Calculated properties

Li3NbSe4 (P-43m)
functional: hybrid DFT (HSE06)
theoretical electronic band gap: 3.12 eV

Na3Mg2SbO6 (C2/m)
functional: G0W0@r²SCAN, before the exciton
theoretical G0W0 band gap without excitonic effects: 6.42 eV

Ti3SnB4 (Pmmm)
functional: DFT (r2SCAN)
E_f: -0.74 eV atom⁻¹

iron(II) sulfide (FeS) (I-4m2)
functional: DFT (r2SCAN)
magnetic moment: 0.00 μ_B/atom

V(OH)2 (P-3m1)
functional: DFT (r2SCAN)
crystallographic density D_x: 3.42 g/cm3
energy relative to competing phases: 134 meV/atom
cohesive energy E_c: 4.53 eV atom⁻¹

Y4Cu3O4Se4 (P-42m)
functional: DFT-PBE
volume per atom: 17.5 Å^3/atom

Sc2FeBeSi (C2/m)
functional: DFT (r2SCAN)
crystallographic density D_x: 3.82 g/cm3
energy relative to competing phases: 127 meV/atom
cohesive energy E_c: 4.64 eV atom⁻¹
electronic density of states at the Fermi level N(E_F): 0.54 per eV per atom

Na3Mn4Sb4 (P4mm)
functional: DFT (r2SCAN)
maximum local moment m_max: 4.09 Bohr magnetons
saturation magnetisation μ_0M_s: 0.00 T
magnitude of the spin polarization at the Fermi level: 0.0 %
magnetic energy difference ΔE = E_other − E_FM (lowest-energy other order): -196 meV per magnetic atom